| compound | symmetry | theory | theoretical band gap E_g [eV] |
|---|---|---|---|
| SnHgCdTe4 | I-4, no. 82 | PBE0 | 1.5 |